DFT results

| Formula | Case | Method | Remark | Result |
|---|---|---|---|---|
| reaction Ir(Cp)* → Ir(cyclo[CCHCHCHCH])* + H* on Si-terminated IrSi(011) (axes b < a < c) | - | harmonic transition-state theory on rev-vdW-DF2 | this method missed its lab check on barriers | log10 k_fwd (s⁻¹) at 200 °C -3.1; log10 k_fwd (s⁻¹) at 300 °C -0.4; log10 k_fwd (s⁻¹) at 400 °C 1.5; log10(k_rev/s⁻¹) at 300 °C, per site at unit coverages 3.6 |
| the reaction Ir(Me-amd)* + H* → Ir* + HMe-amd* on Al/Ir-terminated IrAl(110) | HMe-amd: N,N'-dimethylacetamidine, Me-amd: N,N'-dimethylacetamidinate | harmonic transition-state theory on optB88-vdW//rev-vdW-DF2 | the same calculation in rev-vdW-DF2 missed its lab check on barriers | lg(kf/s⁻¹) at 200 °C, site-normalised, unit coverages -2.0; lg(kf/s⁻¹) at 300 °C, site-normalised, unit coverages 0.2; lg(kf/s⁻¹) at 400 °C, site-normalised, unit coverages 1.8; log10(k_rev/s⁻¹) at 300 °C, per site at unit coverages 9.9 |
| the reaction Ru(cyclo[CCHCHCHCHCH])(chd)* → Ru(chd)* + cyclo[CCHCHCHCHCH]* on Al-terminated RuAl(100) | chd: 1,3-cyclohexadiene | harmonic transition-state theory on r²SCAN+rVV10//rev-vdW-DF2 | the same calculation in rev-vdW-DF2 missed its lab check on barriers; the saddle has no imaginary mode on a rigid slab | log10 k_fwd (s⁻¹) at 200 °C 2.3; log10 k_fwd (s⁻¹) at 300 °C 4.1; log10 k_fwd (s⁻¹) at 400 °C 5.4; log10(k_rev/s⁻¹) at 300 °C, per site at unit coverages 6.0 |
| the reaction Al(CH3)2Cl2* → Al(CH3)Cl2* + CH3* on Al/Sc-terminated Al3Sc(111) | - | harmonic transition-state theory on r²SCAN+rVV10//rev-vdW-DF2 | the same calculation in rev-vdW-DF2 missed its lab check on barriers; a lower path, on which other bonds change too, may exist; only an estimate, as no saddle converged | log10 k_fwd (s⁻¹) at 200 °C 2.7; log10 k_fwd (s⁻¹) at 300 °C 4.1; log10 k_fwd (s⁻¹) at 400 °C 5.2; log10(k_rev/s⁻¹) at 300 °C, per site at unit coverages 1.5 |
| surface step RuO3(OH)* + H* → RuO3* + H2O* on the (10-15) face of ruthenium | - | harmonic transition-state theory on optB88-vdW//rev-vdW-DF2 | the same calculation in rev-vdW-DF2 missed its lab check on barriers; the saddle is only one stage's, and another may be higher; DFT didn't follow the whole path | lg(kf/s⁻¹) at 200 °C, site-normalised, unit coverages 1.4; lg(kf/s⁻¹) at 300 °C, site-normalised, unit coverages 3.5; lg(kf/s⁻¹) at 400 °C, site-normalised, unit coverages 5.1; log10(k_rev/s⁻¹) at 300 °C, per site at unit coverages 4.8 |
| the reaction BH2* → BH* + H* on W(110) | - | harmonic transition-state theory on rev-vdW-DF2 | this method missed its lab check on barriers | log10 k_fwd (s⁻¹) at 200 °C 9.6; log10 k_fwd (s⁻¹) at 300 °C 10.2; log10 k_fwd (s⁻¹) at 400 °C 10.6; log10(k_rev/s⁻¹) at 300 °C, per site at unit coverages 9.6 |
| elementary step CHC* + * → C2* + H* on Mo3Si(110) with Si termination | - | harmonic transition-state theory on optB88-vdW//rev-vdW-DF2 | the same calculation in rev-vdW-DF2 missed its lab check on barriers | log10 k_fwd (s⁻¹) at 200 °C 4.1; log10 k_fwd (s⁻¹) at 300 °C 5.7; log10 k_fwd (s⁻¹) at 400 °C 6.9; log10(k_rev/s⁻¹) at 300 °C, per site at unit coverages 9.6 |
| reaction MoCp(CO)2(NO)* → MoCp(CO)(NO)* + CO* on Mo(111) | - | harmonic transition-state theory on RPBE//rev-vdW-DF2 | it probably has a faster way to split | log10 k_fwd (s⁻¹) at 200 °C 12.5; log10 k_fwd (s⁻¹) at 300 °C 12.6; log10 k_fwd (s⁻¹) at 400 °C 12.7; log10(k_rev/s⁻¹) at 300 °C, per site at unit coverages 7.2; log10 of the reaction probability per gas-surface collision at 300 °C 0.0 |
| AlH(CH3)Cl* -> AlH(CH3)* + Cl* on γ-TiAl(110) with Al termination | - | harmonic transition-state theory on optB88-vdW//rev-vdW-DF2 | the same calculation in rev-vdW-DF2 missed its lab check on barriers | log10 k_fwd (s⁻¹) at 200 °C 10.4; log10 k_fwd (s⁻¹) at 300 °C 10.9; log10 k_fwd (s⁻¹) at 400 °C 11.2; log10(k_rev/s⁻¹) at 300 °C, per site at unit coverages 12.2; log10 of the reaction probability per gas-surface collision at 300 °C 0.0 |
| surface step Pt(CH3)* + H* → Pt* + CH4* on a Pt(111) surface | - | harmonic transition-state theory on rev-vdW-DF2 | this method missed its lab check on barriers; the saddle is only one stage's, and another may be higher; DFT didn't follow the whole path | lg(kf/s⁻¹) at 200 °C, site-normalised, unit coverages 7.8; lg(kf/s⁻¹) at 300 °C, site-normalised, unit coverages 8.8; lg(kf/s⁻¹) at 400 °C, site-normalised, unit coverages 9.5; log10(k_rev/s⁻¹) at 300 °C, per site at unit coverages 11.2 |
| elementary step AlCl3F* + * → AlCl3* + F* on Al3Ti(110) with Al termination | - | harmonic transition-state theory on r²SCAN+rVV10//rev-vdW-DF2 | the same calculation in rev-vdW-DF2 missed its lab check on barriers | log10 k_fwd (s⁻¹) at 200 °C 9.7; log10 k_fwd (s⁻¹) at 300 °C 10.3; log10 k_fwd (s⁻¹) at 400 °C 10.7; log10(k_rev/s⁻¹) at 300 °C, per site at unit coverages 9.6 |
| the reaction SiHF3* → SiF3* + H* on Ir(111) | - | harmonic transition-state theory on r²SCAN+rVV10//rev-vdW-DF2 | the same calculation in rev-vdW-DF2 missed its lab check on barriers; the path may rise further; it probably has a faster way to split; only an estimate, as no saddle converged | log10 k_fwd (s⁻¹) at 200 °C 12.1; log10 k_fwd (s⁻¹) at 300 °C 12.1; log10 k_fwd (s⁻¹) at 400 °C 12.1; log10(k_rev/s⁻¹) at 300 °C, per site at unit coverages -2.7; log10 of the reaction probability per gas-surface collision at 300 °C -0.5 |